First-principles data

Formula & Symmetry & Theory & Result \\
\hline
MgAl4O7 & C2/c & DFT (r2SCAN) & highest mode slope 5.9 cm-1/GPa; highest mode Gruneisen parameter 0.89; least Gruneisen parameter of modes from 50 cm-1 -1.5; bulk modulus 140 GPa \\
Ba2CaGa2P4 & C2/m & r²SCAN+rVV10 & rms displacement at 298 K (Ga, a) 0.094 Å; rms displacement at 298 K (Ga, b) 0.091 Å; rms displacement at 298 K (Ga, c) 0.102 Å; rms displacement at 298 K (P, a) 0.095 Å; rms displacement at 298 K (P, b) 0.091 Å; rms displacement at 298 K (P, c) 0.095 Å \\